Computed values

[optB88-vdW] ZnHg4Se2Te3 [Cm] (remark: doubtful: it includes the strain energy of another functional's geometry): ΔE_f = -0.24 eV atom⁻¹
[HSE06+D3(BJ)] Al2Se3 [No. 156], 2D form, 2-layer (remark: doubtful): valence band maximum below the vacuum level = 7.16 eV
[HSE06 hybrid DFT] Sc4GeAsTe2 [No. 10], neutral Ge vacancy (VGe), 32-atom cell, chemical potentials of the pure elements (remark: doubtful: it includes the strain energy of another functional's geometry): defect formation energy = 3.18 eV
[DFT (PBEsol)] Y6RuSb2 [No. 189]: lowest ω_opt(Γ) (< 0 if imaginary) = 56.44 cm-1